Computed values

indium zinc oxide (amorphous, 1 In per 1 Zn), In atom (with a share of the trapped electrons; neighbours O at 2.09, 2.10 and 2.18 Å; nearest metal In at 2.96 Å; 3.32 Å from the defect) at interstitial H (charge -1; as a hydroxyl; nearest metals Zn at 2.6 Å, Zn at 2.6 Å, In at 2.7 Å, In at 2.7 Å and Zn at 3.0 Å)
functional: DFT (r2SCAN)
remark: a learned potential made the glass; it may ionize in a larger cell; metals trap two of the electrons, and in HSE06 such forms are almost never as stable as charge +1; includes a lasting rearrangement of the glass
gain ΔN_s in sphere-integrated s-state occupation, referenced to the same atom in the defect-free system: 0.13

tin at the Σ17 (530) symmetric grain boundary with tilt axis [001] in body-centred cubic molybdenum, substituting for Mo, 3.46 solute atoms per nm²
functional: r²SCAN + Landauer transport
remark: this method missed its lab check on pure metals' clean boundaries; may not be converged
Δγ_GB (specific resistance change from the clean GB): 0.123 fΩ m²
AR: 0.984 fΩ m²
mean electron reflectivity: 54.1 %
areal Landauer conductance: 0.5503 ×10¹⁵ S/m²

gaseous CI, name: iodomethylidyne radical
functional: binary-encounter-Bethe (BEB) theory on G0W0 levels//ωB97X-D3(BJ)
remark: not checked against measurements
10 eV total electron ionisation (EI) cross-section: 0.108 Å²
12 eV total electron ionisation (EI) cross-section: 0.509 Å²
15 eV total electron ionisation (EI) cross-section: 1.86 Å²
20 eV total electron ionisation (EI) cross-section: 3.67 Å²
30 eV total electron ionisation (EI) cross-section: 5.85 Å²
50 eV total electron ionisation (EI) cross-section: 7.19 Å²

gaseous SnH(OMe)2, name: hydridodimethoxotin
functional: binary-encounter-Bethe (BEB) theory on G0W0 levels//ωB97X-D3(BJ)
remark: not checked against measurements
10 eV total electron ionisation (EI) cross-section: 0.138 Å²
12 eV total electron ionisation (EI) cross-section: 0.745 Å²
15 eV total electron ionisation (EI) cross-section: 2.13 Å²
20 eV total electron ionisation (EI) cross-section: 5.23 Å²
30 eV total electron ionisation (EI) cross-section: 9.65 Å²
50 eV total electron ionisation (EI) cross-section: 13.3 Å²

β-Si3N4(0001) functionalized with NH2 at 6.0/nm² and NH at 6.0/nm², band of the bend of NH bonded to two Si (mixed with the antisymmetric Si-N stretch of NH bonded to two Si; the 2nd highest in wavenumber of 3 such; one mode per cell) at the reacting site after the step N-H* + HfBr4 → N-HfBr3* + HBr, 1.5 nm² cell
functional: DFT-PBEsol
remark: such values missed their lab check in r2SCAN+rVV10; the product may have lower forms
band position (harmonic approximation): 1106 1/cm

amorphous mixed oxide of indium, gallium and zinc in the atomic proportions 3:1:2, O atom (bonded to 2 In and 1 Ga; 3.56 Å from the defect) at an O vacancy holding one H (charge -1; as H on metal; the missing O was bonded to 1 In and 3 Zn; nearest metals Zn at 1.7 Å, Zn at 1.9 Å, In at 2.0 Å, Zn at 2.1 Å and Zn at 3.3 Å)
functional: DFT (r2SCAN)
remark: not checked against measurements; a learned potential made the glass; it may ionize in a larger cell; metals trap two of the electrons, and in HSE06 such forms are almost never as stable as charge +1; without the cell's charged background, about 0.2 eV higher per unit of positive charge; with the core hole its sign may differ
ΔE_B(O 1s, initial state) with respect to the pristine-film O average: -0.23 eV
O 1s binding energy shift without final-state effects, relative to the same atom in the absence of the defect: -0.22 eV

orthorhombic Hf0.5Zr0.5O2(100) film on an amorphous SiO2 substrate, O vacancy with added N (charge +3; spin moment 2 μB; 0.1 Å into the orthorhombic Hf0.5Zr0.5O2 from the interface; nearest its centre are N at 0.0 Å, O at 1.2 Å and Hf at 2.2 Å) in a stack
functional: PBEsol on HSE06 geometries
remark: atoms' shifts narrowly missed their lab check; one small model of the interface; the alloy is an ordered stand-in; includes a wider rearrangement of the stack; atoms move off their sites
defect-induced initial-state O 1s core-level shift for one atom 1.2 Å from the defect center: 3.77 eV
defect-induced initial-state Hf 4f core-level shift for one atom 2.2 Å from the defect center: 0.75 eV
defect-induced initial-state Zr 3d core-level shift for one atom 2.5 Å from the defect center: 0.80 eV
defect-induced initial-state O 1s core-level shift for one atom 2.6 Å from the defect center: 0.90 eV
defect-induced initial-state O 1s core-level shift for one atom 2.7 Å from the defect center: 0.80 eV
defect-induced initial-state O 1s core-level shift for one atom 2.8 Å from the defect center: 1.41 eV

interstitially incorporated Co in amorphous Al3O3N, charge -1, Fermi level at mid-gap, mean over cells' lowest sites
functional: DD-PBE0 on r²SCAN geometries
remark: not checked against measurements; a learned potential made the glass
dissolution energy with respect to a free Co atom: 1.12 eV

reaction Hf(N(CH3)2)2* + H* → Hf(N(CH3)2)* + HN(CH3)2* on Hf/N-terminated HfN(100)
functional: harmonic transition-state theory on rev-vdW-DF2
remark: this method missed its lab check on barriers; the saddle is only one stage's, and another may be higher; a much lower path may exist; DFT didn't follow the whole path
log10 of the forward rate constant in site⁻¹ s⁻¹ at 200 °C and unit coverages: -12.6
log10 of the forward rate constant in site⁻¹ s⁻¹ at 300 °C and unit coverages: -8.0
log10 of the forward rate constant in site⁻¹ s⁻¹ at 400 °C and unit coverages: -4.8
log10 of the reverse rate constant in s⁻¹ at 300 °C, per site at unit coverages: 8.1

amorphous H12Si108 (a-Si:H, 10 at.% H), reaction Si-Si + CH3OH → Si-OCH3 + H-Si of one molecule with one Si-Si bond, at one 2.45 Å bond picked for a low transition state, with the attacked Si bonded to 1 H and 3 Si, and the leaving Si to 4 Si at angles of 109°, 119° and 122° to the bond
functional: r²SCAN on r²SCAN+rVV10 geometries
remark: barely checked against measurements; a learned potential made the glass; probably about 0.2 eV too low, to judge by coupled cluster on molecules
barrier to reaction from the molecule's energetically most favourable state beside the bond: 1.18 eV

ScAl in Pm-3m, He trapped at a vacancy of Sc, He next to 8 Al and 6 Sc
functional: DFT (r2SCAN)
nearest He–Al separation: 2.72 Å
nearest He–Sc separation: 3.45 Å
distance from He to the nearest ideal Sc lattice site (vacant): 0.00 Å

the gas-phase protolysis NiCp2 + CH3C(O)OH → Ni(CH3C(O)O)Cp + CpH
functional: transition-state theory with Eckart tunneling on PW6B95-D3(BJ)//ωB97X-D3(BJ)
remark: the same calculation in ωB97M-V missed its lab check on rates
log₁₀ of the rate coefficient in cm³ molecule⁻¹ s⁻¹ at 100 °C in the high-pressure limit: -24.2
log₁₀ of the rate coefficient in cm³ molecule⁻¹ s⁻¹ at 200 °C in the high-pressure limit: -22.1
log₁₀ of the rate coefficient in cm³ molecule⁻¹ s⁻¹ at 300 °C in the high-pressure limit: -20.6
log₁₀ of the rate coefficient in cm³ molecule⁻¹ s⁻¹ at 400 °C in the high-pressure limit: -19.6

aqueous-phase attack of the OH⁻ ion that cleaves the Si–N bond of Si(NH2)3-NH2 (a cluster representing silicon nitride), 6 further explicit waters, etchant at 1 mol/L, associative path
functional: PBE0-D3(BJ)/SMD//B3LYP-D4
remark: this method missed its lab check; the change with temperature is unreliable; ωB97M-V's Si-N barriers are far below those from measured etch rates
per-bond log10 TST rate (rate in s⁻¹) for 1 M etchant at T = 80 °C: 3.8

amorphous mixed oxide of indium, gallium and zinc in the atomic proportions 1:2:1, O atom (bonded to 3 Ga; 3.24 Å from the defect) at interstitial H (charge +1; as a hydroxyl; nearest metals Ga at 2.3 Å, Ga at 2.6 Å, In at 2.7 Å, Ga at 2.8 Å and In at 3.0 Å)
functional: HSE06 on r²SCAN geometries
remark: such values missed their lab check; a learned potential made the glass
NQCC C_Q for ¹⁷O: 5.77 MHz

gas-phase dissociative ionization e⁻ + S(NHMe)(NEtMe) → S(NHMe)⁺ + NEtMe + 2 e⁻
functional: CCSD(T)//ωB97X-D3(BJ)
remark: not checked against measurements
0 K thermochemical threshold energy: 10.20 eV

gas-phase dissociative electron attachment e⁻ + Pt(CO)2(CNMe) → Pt(CO)(CNMe)⁻ + CO, CNMe: methyl isocyanide
functional: CCSD(T)//ωB97X-D3(BJ)
remark: not checked against measurements
0 K thermochemical threshold energy: 0.11 eV

rock-salt MgO with 1 Ti on Mg sites and 1 Mg vacancy in a 16-formula-unit supercell, lowest arrangement found, stress-free, space group I4/mmm, pseudocubic axes a ≤ b ≤ c
functional: DFT-PBEsol
remark: the same calculation in PBEsol on the r2SCAN+rVV10 structure missed its lab check
aa component of the electronic dielectric tensor: 3.47
ε_∞ along b: 3.47
high-frequency relative permittivity parallel to the c axis: 3.42

V_N near the Si3N4/Al0.25Ga0.75N interface on the polar faces of Al0.25Ga0.75N, 5.3 Å into the amorphous Si3N4 from interface 2, the N face, (000-1), of Al0.25Ga0.75N against Si3N4, total charge +2, reaction: H in the N vacancy → the vacancy + H on a nearby anion
functional: r²SCAN + harmonic transition-state theory
remark: one path at one site in one model; a route with other bond changes is lower; the products have a lower arrangement; only H's modes are counted; no tunnelling; not checked against measurements
H/D KIE for the reverse step at 125 °C: 4.8
H/D KIE for the reverse step at 400 °C: 2.6

zinc-blende InSb in F-43m, Pd on In's site
functional: r²SCAN+rVV10 with HSE06 band edges
remark: a further charge may be stable; this method missed its lab check
only stable charge state q: 0.00 e

bare α-quartz SiO2(0001), closed by siloxane bridges, reaction Hf(NEtMe)4 → Hf(NEtMe)3* + NEtMe* (dissociative adsorption), 1.44 nm² cell
functional: ωB97M-V//r²SCAN+rVV10
remark: r2SCAN+rVV10 missed its lab check on barriers; another bond may react more easily; may be largely strain
E_a,rev: 0.02 eV

osmium monosilicide in Pm-3m, free-standing (110) slab, 0.83 nm thick,, 4 atomic layers, 300 K, current along [1-10]
functional: DFT (r2SCAN)
remark: not checked against measurements
ballistic conductance per width G/W at -0.2 eV relative to the Fermi level: 6.71 G₀/nm
ballistic conductance per width G/W at -0.1 eV relative to the Fermi level: 6.71 G₀/nm
ballistic conductance per width G/W at +0.1 eV relative to the Fermi level: 5.77 G₀/nm
ballistic conductance per width G/W at +0.2 eV relative to the Fermi level: 5.26 G₀/nm

Ge–Ge bond oxidation in Ge(OH)2F-GeH3 (a germanium cluster model) by H2O2 in aqueous solution, 3 further explicit waters, etchant at 1 mol/L, multistep oxidation
functional: ωB97M-V/SMD//B3LYP-D4
remark: this method missed its lab check
ΔG(separated reactants → reactant complex) at 25 °C: 23.7 kJ/mol
ΔG of the adduct intermediate with respect to the separate reactants at 25 °C: 49.8 kJ/mol
Gibbs energy at 25 °C of the second activated complex (formation of Ge–O, scission of Ge–Ge and O–O, transfer of hydrogen) taking the separated reactants as zero: 115.6 kJ/mol
relative Gibbs energy of the post-reaction complex (25 °C, separated reactants as zero): -338.6 kJ/mol

amorphous In-Ga-Zn oxide (In:Ga:Zn = 2:3:1), O atom (bonded to 2 In and 2 Zn; 2.85 Å from the defect) at an O vacancy with one H 6.0 Å away (charge -1; as H on metal; the missing O was bonded to 1 In and 2 Ga; the metals nearest to the vacant site are In at 2.0 Å, Zn at 2.3 Å, Ga at 2.5 Å, Ga at 3.0 Å and In at 3.1 Å)
functional: DFT (r2SCAN)
remark: such values missed their lab check; a learned potential made the glass; it may ionize in a larger cell; metals trap two of the electrons, and in HSE06 such forms are almost never as stable as charge +1
NQCC C_Q for ¹⁷O: 0.68 MHz
η_Q: 0.27

hydroxylated α-Al2O3(1-102) surface with 4.1 nm⁻² terminal and 4.1 nm⁻² bridging OH, reaction O-H* + TiCl4 → O-TiCl3* + HCl (first ligand exchange), 1.22 nm² cell
functional: r²SCAN+rVV10
position of the slab's highest filled level on the vacuum scale prior to the reaction step: -6.54 eV
pre-reaction slab LUMO (vs. vacuum): -1.35 eV